Simulation summary

1. amorphous In-Ga oxide (In:Ga = 3:1), Ga atom (bonded to 6 O; to 5 O without the defect; 3.97 Å from the defect) at an O vacancy holding one H (charge -1; as H on metal; the missing O was bonded to 3 In and 1 Ga; nearest metals In at 2.1 Å, Ga at 2.2 Å, In at 2.5 Å, In at 2.7 Å and In at 3.7 Å): HSE06 on r²SCAN geometries (remark: such values missed their lab check; a learned potential made the glass; it may ionize in a larger cell; metals trap two of the electrons, and in HSE06 such forms are almost never as stable as charge +1) quadrupole coupling C_Q of ⁷¹Ga 5.4 MHz
2. non-crystalline InGaZnO4, Ga atom (bonded to 5 O; 3.60 Å from the defect) at an O vacancy holding one H (charge -1; as H on metal; the missing O was bonded to 2 In and 2 Zn; nearest metals Zn at 1.6 Å, Zn at 2.2 Å, In at 2.3 Å, In at 2.6 Å and Zn at 3.1 Å): HSE06 on r²SCAN geometries (remark: such values missed their lab check; a learned potential made the glass; it may ionize in a larger cell; metals trap two of the electrons, and in HSE06 such forms are almost never as stable as charge +1; includes a lasting rearrangement of the glass) quadrupole coupling C_Q of ⁷¹Ga 14.5 MHz
3. amorphous indium gallium zinc oxide with an atomic ratio of In:Ga:Zn = 2:1:2, Ga atom (bonded to 5 O at 1.86 to 2.06 Å), melt-quench model no. 3, without defects: DFT (r2SCAN) (remark: such values missed their lab check; a learned potential made the glass) quadrupole coupling C_Q of ⁷¹Ga -12.7 MHz, field-gradient asymmetry η 0.76
4. amorphous In-Ga-Zn oxide (In:Ga:Zn = 10:1:1), Ga atom (bonded to 4 O; to 5 O without the defect; 2.37 Å from the defect) at an O vacancy holding one H (charge +1; as H on metal; the missing O was bonded to 2 In, 1 Ga and 1 Zn; nearest metals In at 2.1 Å, Zn at 2.2 Å, In at 2.2 Å, Ga at 2.4 Å and In at 3.6 Å): HSE06 on r²SCAN geometries (remark: such values missed their lab check; a learned potential made the glass) quadrupole coupling C_Q of ⁷¹Ga 18.6 MHz
5. amorphous indium gallium zinc oxide with an atomic ratio of In:Ga:Zn = 1:1:4, Ga atom (bonded to 4 O at 1.82 to 1.90 Å), melt-quench model no. 1, without defects: r²SCAN with semicore states (remark: such values missed their lab check; a learned potential made the glass) quadrupole coupling C_Q of ⁷¹Ga 8.2 MHz
6. non-crystalline Ga2O3, Ga atom (bonded to 5 O at 1.88 to 2.17 Å), melt-quench model no. 3, without defects: LAK on r²SCAN geometries (remark: such values missed their lab check; a learned potential made the glass) quadrupole coupling C_Q of ⁷¹Ga 13.8 MHz
7. amorphous In-Ga-Zn oxide (In:Ga:Zn = 2:3:1), Ga atom (bonded to 4 O; 3.26 Å from the defect) at interstitial H (charge +1; as a hydroxyl; nearest metals Ga at 2.6 Å, Zn at 2.6 Å, Ga at 2.6 Å, Ga at 2.9 Å and Ga at 3.3 Å): HSE06 on r²SCAN geometries (remark: such values missed their lab check; a learned potential made the glass) quadrupole coupling C_Q of ⁷¹Ga 16.7 MHz
8. amorphous indium gallium zinc oxide with an atomic ratio of In:Ga:Zn = 1:4:1, Ga atom (bonded to 6 O at 1.92 to 2.07 Å), melt-quench model no. 1, without defects: DFT (r2SCAN) (remark: such values missed their lab check; a learned potential made the glass) quadrupole coupling C_Q of ⁷¹Ga -9.4 MHz, field-gradient asymmetry η 0.73